DFT results

Pb4HgS3Se2 in R3m, rhombohedral
functional: LAK
remark: doubtful
electron effective mass: 0.27 m_0

MgCdSSe in P3m1, trigonal, at 1 GPa
functional: DFT (LDA)
calculated band gap E_g: 1.22 eV

CaPbTe2 in R-3m, rhombohedral
functional: DFT (PBEsol)
direction-averaged hole mass m_h (harmonic mean): 0.250 m_0
G_H: 23.88 GPa
E_VRH: 60.33 GPa
elastic stiffness constant C11: 71.20 GPa
elastic stiffness constant C12: 21.33 GPa

CdZnSi2As4 in I-4, tetragonal, +1% biaxial strain in the (100) plane
functional: PBE0
average volume per atom: 23.0 Å³/atom

YScP2 in R-3m, rhombohedral
functional: DFT (r2SCAN)
average volume per atom: 20.9 Å³/atom

SrCu2Si in P63/mmc, hexagonal, on the lattice of CaCu2Si
functional: DFT (r2SCAN)
average DOS within approximately ±0.2 eV of the Fermi level: 0.303 states/eV per atom

NbNi2 in Immm, orthorhombic
functional: PET-OMat-S (machine-learned potential)
G_H: 59.06 GPa
E_VRH: 160.2 GPa
Poisson's ratio ν_H in the Hill approximation: 0.357
longitudinal wave velocity of the polycrystalline aggregate: 5.474 km s⁻¹
S-wave velocity of the polycrystalline material: 2.584 km s⁻¹
θ_D from elastic constants: 366.7 K

Ga4NP2Sb in P3m1, -1% uniaxial strain along [1-100]
functional: HISS
average volume per atom: 19.4 Å³/atom